With LAK, we obtain for FePtPd6 in P4/mmm a density of states within about 0.2 eV of the Fermi level of 0.780 states/eV per atom, a spin polarisation near the Fermi level of -60.20 % and a largest spin moment on one atom of 3.529 μB.
Calculations on IrRh2Sn in I4/mmm (+2.4% uniaxial strain along [001]) with LDA yield a density of states within about 0.2 eV of the Fermi level of 1.210 states/eV per atom and a mean Fermi velocity of 2.190 10⁵ m/s.
Calculations on rhombohedral VSn3S8 in R-3m, no. 166 with GGA-PBE yield a formation energy of -0.4 eV/atom.
Calculations on monoclinic Rb2Mn2O3F2 in C2/m, no. 12 with PBE+U yield a magnetic moment of 0.9 μB/atom.
With GGA-PBEsol, we obtain for cubic GdPd3 in Pm-3m, no. 221 a mean Fermi velocity of 4.672 10⁵ m/s and a largest spin moment on one atom of 6.805 μB.
Calculations on Bi2NbTe3 in P-3m1 with GGA-PBEsol yield a volume of 28 Å³/atom.
Calculations on trigonal ordered In0.25Ga0.75Se0.625S0.375 in P3m1, no. 156 (uniaxially strained by +0.8% along [11-20]) with PBE+D3(BJ) yield a mean transverse strain of -0.192 %.
Calculations on Si2GeSn in R3m (-1.2% biaxial strain in the (0001) plane) with GGA-PBEsol yield a lattice constant a of 4.014 Å, a lattice constant c of 20.22 Å, a density of 4.369 g/cm³, a mean distance to the nearest neighbour of 2.435 Å, a shortest distance from Sn to its first shell of neighbours of 2.548 Å and a longest distance from Sn to its first shell of neighbours of 2.591 Å.
With LDA, we obtain for orthorhombic tantala (Ta2O5) in Pbam, no. 55 (+1.2% isotropic strain within the (010) plane) a longest distance from Ta to its first shell of neighbours of 2.020 Å and a strain normal to the (010) plane of -0.796 %.
Calculations on a two-dimensional (2D) nanosheet of Ge2PBr (-2.4% uniaxial strain along the shortest lattice vector) with HSE06@PBE yield a computed band gap of 1.6 eV.
With r²SCAN, we obtain for monoclinic MgCd2Se3 in P21, no. 4 (uniaxially strained by +1% along [010], zero transverse strain) an electron effective mass of 0.15 m_e.
With LDA, we obtain for cubic perovskite calcium stannate in Pm-3m, no. 221 a bulk modulus of 178 GPa. Measurements on CaSnO3 (GdFeO3-type perovskite, Pnma) find a bulk modulus of 163 GPa (isothermal, from high-pressure compression).